{"formula": "free pair of neutral magnesium and indium atoms", "case": "lowest electronic state found, relative to the separate atoms", "xc": "scalar-relativistic PBE0", "remark": "not checked against measurements", "E_int at R = 1.1 Å [eV]": 66.52, "E_int at R = 1.2 Å [eV]": 43.87, "E_int at R = 1.3 Å [eV]": 29.76, "E_int at R = 1.4 Å [eV]": 20.70, "E_int at R = 1.5 Å [eV]": 14.68, "E_int at R = 1.6 Å [eV]": 10.56}
{"formula": "free pair of neutral beryllium and magnesium atoms", "case": "lowest electronic state found, relative to the separate atoms", "xc": "scalar-relativistic CCSD(T)", "remark": "not checked against measurements; less sure, as one determinant describes the pair poorly", "E_int at R = 1.4 Å [eV]": 7.990, "E_int at R = 2.4 Å [eV]": 0.395, "E_int at R = 2.6 Å [eV]": 0.177}
{"formula": "free pair of neutral scandium and tin atoms", "case": "lowest electronic state found, relative to the separate atoms", "xc": "scalar-relativistic PBE0", "remark": "not checked against measurements", "E_int at R = 1.2 Å [eV]": 73.78, "E_int at R = 1.3 Å [eV]": 49.80, "E_int at R = 1.4 Å [eV]": 33.60, "E_int at R = 1.5 Å [eV]": 22.30, "E_int at R = 1.6 Å [eV]": 14.66, "E_int at R = 1.8 Å [eV]": 5.941}
{"formula": "free pair of neutral zinc and lead atoms", "case": "lowest electronic state found, relative to the separate atoms", "xc": "scalar-relativistic Hartree-Fock", "remark": "not checked against measurements", "E_int at R = 0.8 Å [eV]": 532.5, "E_int at R = 0.9 Å [eV]": 333.2, "E_int at R = 1 Å [eV]": 212.3}
{"formula": "an isolated pair of neutral Al and Ar atoms", "case": "lowest electronic state found, relative to the separate atoms", "xc": "scalar-relativistic Hartree-Fock", "remark": "not checked against measurements", "E_int at R = 1.5 Å [eV]": 11.89, "E_int at R = 1.6 Å [eV]": 8.350, "E_int at R = 1.8 Å [eV]": 4.361, "E_int at R = 2 Å [eV]": 2.467, "E_int at R = 2.2 Å [eV]": 1.484, "E_int at R = 2.4 Å [eV]": 0.922}
{"formula": "free pair of neutral boron and rhenium atoms", "case": "lowest electronic state found, relative to the separate atoms", "xc": "scalar-relativistic Hartree-Fock", "remark": "not checked against measurements", "E_int at R = 0.5 Å [eV]": 587.4, "E_int at R = 0.6 Å [eV]": 330.9}
{"formula": "free pair of neutral boron and molybdenum atoms", "case": "lowest electronic state found, relative to the separate atoms", "xc": "scalar-relativistic ωB97M-V", "remark": "not checked against measurements", "E_int at R = 0.9 Å [eV]": 56.30, "E_int at R = 1 Å [eV]": 32.64, "E_int at R = 1.1 Å [eV]": 18.56, "E_int at R = 1.2 Å [eV]": 9.879, "E_int at R = 1.3 Å [eV]": 4.349, "E_int at R = 1.4 Å [eV]": 1.081}
{"formula": "free pair of neutral barium and rhenium atoms", "case": "lowest electronic state found, relative to the separate atoms", "xc": "scalar-relativistic LDA", "remark": "not checked against measurements", "E_int at R = 0.9 Å [eV]": 502.3, "E_int at R = 1 Å [eV]": 314.8, "E_int at R = 1.1 Å [eV]": 198.8}
{"formula": "free pair of neutral boron and indium atoms", "case": "lowest electronic state found, relative to the separate atoms", "xc": "scalar-relativistic Hartree-Fock", "remark": "not checked against measurements", "E_int at R = 0.9 Å [eV]": 70.86, "E_int at R = 1 Å [eV]": 46.50, "E_int at R = 1.1 Å [eV]": 31.33, "E_int at R = 1.2 Å [eV]": 21.39, "E_int at R = 1.3 Å [eV]": 14.61, "E_int at R = 1.4 Å [eV]": 9.716}
{"formula": "an isolated pair of neutral F and Mn atoms", "case": "lowest electronic state found, relative to the separate atoms", "xc": "scalar-relativistic Hartree-Fock", "remark": "not checked against measurements", "E_int at R = 1.5 Å [eV]": -0.902}
{"formula": "free pair of neutral tellurium and mercury atoms", "case": "lowest electronic state found, relative to the separate atoms", "xc": "scalar-relativistic ωB97M-V", "remark": "not checked against measurements", "E_int at R = 0.9 Å [eV]": 558.6, "E_int at R = 1 Å [eV]": 355.3, "E_int at R = 1.1 Å [eV]": 226.4, "E_int at R = 1.2 Å [eV]": 145.1, "E_int at R = 1.3 Å [eV]": 93.62, "E_int at R = 1.4 Å [eV]": 60.75}
{"formula": "free pair of neutral palladium and thallium atoms", "case": "lowest electronic state found, relative to the separate atoms", "xc": "scalar-relativistic MP2", "remark": "not checked against measurements; lacks spin-orbit coupling, which matters here", "E_int at R = 1.1 Å [eV]": 200.4, "E_int at R = 1.2 Å [eV]": 130.7, "E_int at R = 1.3 Å [eV]": 85.73, "E_int at R = 1.4 Å [eV]": 55.34, "E_int at R = 1.5 Å [eV]": 34.82, "E_int at R = 1.6 Å [eV]": 21.36}
{"formula": "free pair of neutral aluminum and cadmium atoms", "case": "lowest electronic state found, relative to the separate atoms", "xc": "scalar-relativistic ωB97M-V", "remark": "not checked against measurements", "E_int at R = 1.1 Å [eV]": 67.42, "E_int at R = 1.2 Å [eV]": 44.10, "E_int at R = 1.3 Å [eV]": 29.61, "E_int at R = 1.4 Å [eV]": 20.31, "E_int at R = 1.5 Å [eV]": 14.02, "E_int at R = 1.6 Å [eV]": 9.733}
{"formula": "free pair of neutral chlorine and manganese atoms", "case": "lowest electronic state found, relative to the separate atoms", "xc": "scalar-relativistic r2SCAN", "remark": "not checked against measurements", "E_int at R = 1.1 Å [eV]": 41.69, "E_int at R = 1.2 Å [eV]": 26.42, "E_int at R = 1.3 Å [eV]": 16.04, "E_int at R = 1.4 Å [eV]": 9.049, "E_int at R = 1.5 Å [eV]": 4.346, "E_int at R = 1.6 Å [eV]": 1.237}
{"formula": "free pair of neutral nickel and gold atoms", "case": "lowest electronic state found, relative to the separate atoms", "xc": "scalar-relativistic r2SCAN", "remark": "not checked against measurements", "E_int at R = 0.35 Å [eV]": 7800.0, "E_int at R = 0.4 Å [eV]": 5296.3, "E_int at R = 0.45 Å [eV]": 3725.7, "E_int at R = 0.5 Å [eV]": 2684.0, "E_int at R = 0.6 Å [eV]": 1421.7, "E_int at R = 0.7 Å [eV]": 775.7}
{"formula": "free pair of neutral nitrogen and molybdenum atoms", "case": "lowest electronic state found, relative to the separate atoms", "xc": "scalar-relativistic PBE0", "remark": "not checked against measurements", "E_int at R = 1 Å [eV]": 31.18, "E_int at R = 1.1 Å [eV]": 14.77, "E_int at R = 1.2 Å [eV]": 5.257, "E_int at R = 1.3 Å [eV]": -0.215, "E_int at R = 1.4 Å [eV]": -3.204, "E_int at R = 1.5 Å [eV]": -4.612}
{"formula": "free pair of neutral neon and chlorine atoms", "case": "lowest electronic state found, relative to the separate atoms", "xc": "scalar-relativistic ωB97M-V", "remark": "not checked against measurements", "E_int at R = 0.4 Å [eV]": 819.6, "E_int at R = 0.45 Å [eV]": 624.0, "E_int at R = 0.5 Å [eV]": 480.0, "E_int at R = 0.6 Å [eV]": 271.5, "E_int at R = 0.7 Å [eV]": 155.1, "E_int at R = 0.8 Å [eV]": 92.08}
{"formula": "free pair of neutral chlorine and argon atoms", "case": "lowest electronic state found, relative to the separate atoms", "xc": "scalar-relativistic r2SCAN", "remark": "not checked against measurements", "E_int at R = 1.6 Å [eV]": 9.066, "E_int at R = 1.8 Å [eV]": 4.442, "E_int at R = 2 Å [eV]": 2.055, "E_int at R = 2.2 Å [eV]": 0.879, "E_int at R = 2.4 Å [eV]": 0.332, "E_int at R = 2.6 Å [eV]": 0.094}
{"formula": "free pair of neutral carbon and fluorine atoms", "case": "lowest electronic state found, relative to the separate atoms", "xc": "scalar-relativistic Hartree-Fock", "remark": "not checked against measurements", "E_int at R = 0.25 Å [eV]": 840.6, "E_int at R = 0.3 Å [eV]": 584.6, "E_int at R = 0.35 Å [eV]": 423.9, "E_int at R = 0.4 Å [eV]": 303.9, "E_int at R = 0.45 Å [eV]": 216.0, "E_int at R = 0.5 Å [eV]": 152.4}
{"formula": "an isolated pair of neutral K and Sn atoms", "case": "lowest electronic state found, relative to the separate atoms", "xc": "scalar-relativistic r2SCAN", "remark": "not checked against measurements", "E_int at R = 1.2 Å [eV]": 75.04, "E_int at R = 1.3 Å [eV]": 51.98, "E_int at R = 1.4 Å [eV]": 35.99, "E_int at R = 1.5 Å [eV]": 24.97, "E_int at R = 1.6 Å [eV]": 17.40, "E_int at R = 1.8 Å [eV]": 8.559}
{"formula": "free pair of neutral lithium and lutetium atoms", "case": "lowest electronic state found, relative to the separate atoms", "xc": "scalar-relativistic PBE0", "remark": "not checked against measurements", "E_int at R = 0.4 Å [eV]": 670.8, "E_int at R = 0.45 Å [eV]": 481.0, "E_int at R = 0.5 Å [eV]": 351.2, "E_int at R = 0.6 Å [eV]": 198.2, "E_int at R = 0.7 Å [eV]": 120.1, "E_int at R = 0.8 Å [eV]": 76.39}
{"formula": "free pair of neutral calcium and zinc atoms", "case": "lowest electronic state found, relative to the separate atoms", "xc": "scalar-relativistic Hartree-Fock", "remark": "not checked against measurements", "E_int at R = 1.1 Å [eV]": 61.75, "E_int at R = 1.2 Å [eV]": 42.59, "E_int at R = 1.3 Å [eV]": 29.93, "E_int at R = 1.4 Å [eV]": 21.57, "E_int at R = 1.5 Å [eV]": 16.01, "E_int at R = 1.6 Å [eV]": 12.23}
{"formula": "an isolated pair of neutral Be and I atoms", "case": "lowest electronic state found, relative to the separate atoms", "xc": "scalar-relativistic r2SCAN", "remark": "not checked against measurements", "E_int at R = 0.45 Å [eV]": 651.0, "E_int at R = 0.5 Å [eV]": 494.7, "E_int at R = 0.6 Å [eV]": 292.9, "E_int at R = 0.7 Å [eV]": 178.7, "E_int at R = 0.8 Å [eV]": 113.5, "E_int at R = 0.9 Å [eV]": 74.94}
{"formula": "free pair of neutral aluminum and gold atoms", "case": "lowest electronic state found, relative to the separate atoms", "xc": "scalar-relativistic LDA", "remark": "not checked against measurements", "E_int at R = 2 Å [eV]": -3.503}
{"formula": "free pair of neutral gallium and arsenic atoms", "case": "lowest electronic state found, relative to the separate atoms", "xc": "scalar-relativistic Hartree-Fock", "remark": "not checked against measurements", "E_int at R = 0.25 Å [eV]": 10401.2, "E_int at R = 0.3 Å [eV]": 6853.2, "E_int at R = 0.35 Å [eV]": 4514.1, "E_int at R = 0.4 Å [eV]": 3101.0, "E_int at R = 0.45 Å [eV]": 2225.1, "E_int at R = 0.5 Å [eV]": 1630.0}
{"formula": "an isolated pair of neutral Br and Pd atoms", "case": "lowest electronic state found, relative to the separate atoms", "xc": "scalar-relativistic r2SCAN", "remark": "not checked against measurements", "E_int at R = 0.3 Å [eV]": 9815.8, "E_int at R = 0.35 Å [eV]": 6596.5, "E_int at R = 0.4 Å [eV]": 4664.5, "E_int at R = 0.45 Å [eV]": 3315.3, "E_int at R = 0.5 Å [eV]": 2361.7, "E_int at R = 0.6 Å [eV]": 1296.6}
{"formula": "pair of neutral Ge atoms in vacuum", "case": "lowest electronic state found, relative to the separate atoms", "xc": "scalar-relativistic PBE0", "remark": "not checked against measurements", "E_int at R = 0.25 Å [eV]": 10398.7, "E_int at R = 0.3 Å [eV]": 6846.5, "E_int at R = 0.35 Å [eV]": 4511.3, "E_int at R = 0.4 Å [eV]": 3098.7, "E_int at R = 0.45 Å [eV]": 2220.8, "E_int at R = 0.5 Å [eV]": 1620.9}
{"formula": "an isolated pair of neutral Al atoms", "case": "lowest electronic state found, relative to the separate atoms", "xc": "scalar-relativistic r2SCAN", "remark": "not checked against measurements", "E_int at R = 1.4 Å [eV]": 12.49, "E_int at R = 1.5 Å [eV]": 8.623, "E_int at R = 1.6 Å [eV]": 5.639, "E_int at R = 1.8 Å [eV]": 1.666, "E_int at R = 2 Å [eV]": -0.420, "E_int at R = 2.2 Å [eV]": -1.361}
{"formula": "free pair of neutral technetium and tellurium atoms", "case": "lowest electronic state found, relative to the separate atoms", "xc": "scalar-relativistic r2SCAN", "remark": "not checked against measurements", "E_int at R = 0.8 Å [eV]": 628.9, "E_int at R = 0.9 Å [eV]": 396.5, "E_int at R = 1 Å [eV]": 258.2}
{"formula": "free pair of neutral magnesium and chromium atoms", "case": "lowest electronic state found, relative to the separate atoms", "xc": "scalar-relativistic MP2", "remark": "not checked against measurements", "E_int at R = 1.6 Å [eV]": 6.897, "E_int at R = 1.8 Å [eV]": 3.558, "E_int at R = 2 Å [eV]": 1.694, "E_int at R = 2.2 Å [eV]": 0.665, "E_int at R = 2.4 Å [eV]": 0.134, "E_int at R = 2.6 Å [eV]": -0.111}
{"formula": "an isolated pair of neutral Sc and Hf atoms", "case": "lowest electronic state found, relative to the separate atoms", "xc": "scalar-relativistic Hartree-Fock", "remark": "not checked against measurements; lacks spin-orbit coupling, which matters here", "E_int at R = 1.6 Å [eV]": 12.87, "E_int at R = 1.8 Å [eV]": 6.222, "E_int at R = 2 Å [eV]": 3.385, "E_int at R = 2.2 Å [eV]": 1.762}
{"formula": "an isolated pair of neutral Br and In atoms", "case": "lowest electronic state found, relative to the separate atoms", "xc": "scalar-relativistic ωB97M-V", "remark": "not checked against measurements", "E_int at R = 0.7 Å [eV]": 850.0, "E_int at R = 0.8 Å [eV]": 520.8, "E_int at R = 0.9 Å [eV]": 318.1, "E_int at R = 1 Å [eV]": 197.4, "E_int at R = 1.1 Å [eV]": 125.5, "E_int at R = 1.2 Å [eV]": 81.45}